Computed values

HSE06 predicts that ordered ScTe₀.₅S₀.₅ (P6₃/mmc) ((0001) plane strained biaxially by -1.2%) has an average DOS within approximately ±0.2 eV of the Fermi level of 0.219 states/eV per atom, a strain energy of 2.894 meV/atom and an average in-plane stress (tensile positive) of -1.866 GPa.
HSE06 gives AlGaIn₂As₄ (Pmm2) a calculated min. direct gap of 1.085 eV.